Task: estimate the r2SCAN energies of spin-polarised determinants result for NV⁻ (diamond host, strain (+2, +2, −2)%).
Answer: ES − ET 0.26 eV

Q: What does r2SCAN with broken-symmetry determinants give for VV (q = 0) in zinc-blende SiC with Sn in three cap positions and strain components (+2%, +2%, +2%)?
A: The ES − ET is 0.19 eV.